Simulation summary

When a sheet of Sb2TeS2 is calculated with HSE06+D3(BJ), the ionization potential (IP) is 5.37 eV.

We ran PBEsol on a two-dimensional structure of WMoO6 (remark: doubtful) and found that its E_vac − EF is 8.62 eV.

When the Au_Cu defect in monoclinic MoIrCuAl6 (Cm) (on 1 of 4 sublattice sites) is calculated with PBE (remark: doubtful: it includes the strain energy of another functional's geometry), the ΔE_sub is -0.79 eV.

We ran MACE-MPA-0 (machine-learned potential) on orthorhombic Si7Sb (Amm2) (middle pair) and found that its pair interaction energy (negative = attractive) is 0.118 eV.

When the (0001) surface of hcp Zn (P63/mmc) (12.4 Å film) is calculated with PBE+D3(BJ), the density of states within about 0.2 eV of the Fermi energy is 0.222 states/eV per atom.

When the (010) surface of β-TaNO (P21/c) (5.1 Å film) is calculated with PBE, the electron affinity (EA) is 2.62 eV.

When AgAlSSe (Cc) is calculated with PBE, the bulk elastic modulus is 57 GPa.

When a (110) slab of tetragonal BeZnO2 (I-42d) (6.0-Å-thick slab) is calculated with PBEsol, the electron affinity (EA) is 3.58 eV.

When a neutral H interstitial in Hf2Ti4C3N3 (P1) (24-atom cell) is calculated with r2SCAN, the max. displacement of host atoms is 0.099 angstrom.

We ran HSEsol on a (010) slab of monoclinic hafnium titanate (P2_1/m) (5.8-Å-thick slab) and found that its ionization potential (IP) is 8.76 eV.

We ran LDA on WMoN2 (P3m1) (remark: doubtful) and found that its Fermi-surface average of vF is 3.322 10⁵ m/s.

We ran rev-vdW-DF2 on the P_Te defect (next to 3 Sb) in hexagonal GST-225 (P-3m1) (x_P = 5%) and found that its lattice constant a is 4.227 angstrom, its c-axis lattice parameter is 17.13 angstrom, its mean distance between the dopant and its 3 nearest neighbours is 2.663 angstrom and its change in cell volume per atom is -2.356 %.